Ir(CF3C(O)CC(CF3)O)(CO)2* → Ir(CO)2* + CF3C(O)CC(CF3)O* on Ir(100)
functional: rev-vdW-DF2
Ir-C distance in the transition state (breaking bond): 2.75 Å
magnitude of the transition state's imaginary frequency (rigid slab): 110 cm-1
net Bader charge on the adsorbate in the transition state: -0.93 e
zero-point correction to the forward barrier: -0.02 eV